uncovered Ru(0001) vs. NH₂/NH-terminated amorphous Si₃N₄ (4.3 and 4.3 per nm² respectively), initial uptake of bis(ethylcyclopentadienyl)ruthenium after the inhibitor hexafluoroacetylacetone (enol) (100 Pa; a layer with a one-molecule gap in each cell wherever it stays), precursor partial pressure 10 Pa
functional: transition-state theory on optB88-vdW//r2SCAN+rVV10 (no better than guessing on published processes)
remark: r2SCAN+rVV10 missed its lab check on sticking probabilities; first steps on ideal surfaces, not a film's selectivity; one patch of a glass that a learned potential made; the slab has a lower form; this approach missed its lab check on selectivity; uptake on Ru(0001) may be too high
log10 of the uptake selectivity for Ru(0001) over Si₃N₄ (ratio of rates) at 250 °C: 15.4
log10 of the uptake selectivity for Ru(0001) over Si₃N₄ (ratio of rates) at 350 °C: 13.5